PET-MAD-S 1.6 (machine-learned potential) gives a neutral germanium-site vacancy (V_Ge) (site 6 of 7) in C1 Ge7 Si4 in Cm (36-atom cell, from the pure elements) a formation energy of 3.2 eV. r²SCAN+rVV10 predicts that the (10-10) Au6 Ca2 Sb1 surface in P-3m1 (11.0 Å film) (remark: doubtful: it includes the strain energy of another functional's geometry) has a surface energy per unit area of 1.1 J/m2. DFT (PBEsol) predicts that the (110) Ir2 Rh1 Te6 surface in C2/m (7.9 Å film) has a computed energy band gap of 0.0 eV. WC gives TiMoN in I41md a formation energy per atom of -1.1 eV/atom. DFT (r2SCAN) predicts that NbW3Co8 in P-4m2 has a DOS within ~0.4 eV of EF of 1.038 states/eV per atom, a spin polarisation near the Fermi level of -23.16 %, a maximum local spin moment of 1.873 μB and a mixing enthalpy with respect to Fd-3m NbCo2 and Fd-3m WCo2 of -21.60 meV atom⁻¹. DFT (r2SCAN) gives Br1 Cl1 Cs2 F12 in R-3 a mixing enthalpy with respect to R-3 CsClF6 and R-3 CsBrF6 of 0.433 meV atom⁻¹. WC gives a (100) slab of Ag8 Cu1 (about 9 Å thick ({731} on the underlying cubic axes), with Zn for the outermost Ag) a work function φ of 3.9 eV. PET-MAD-S 1.6 (machine-learned potential) gives the (100) surface of Au3Ag2In in Pmmn (9.6 Å film) a surface energy per unit area of 0.8 J/m2. DFT (r2SCAN) gives Ge1 Mg3 Pt12 in P4/mmm an a-axis lattice constant of 3.929 Å and a c of 15.70 Å. BEEF-vdW predicts that the (100) Ge2 Ru2 Y1 surface in I4/mmm (6.3 Å film) (remark: doubtful: it includes the strain energy of another functional's geometry) has a surface energy per unit area of 1.9 J/m2. hybrid DFT (HSE06) gives Ir1 Pd2 Te6 in P-31m a DOS within ~0.4 eV of EF of 0.291 states/eV per atom. DFT (PBEsol) gives the (100) Hg1 S2 Te1 Zn2 surface in Imm2 (4.0 Å film) an E_vac − E_VBM of 5.6 eV.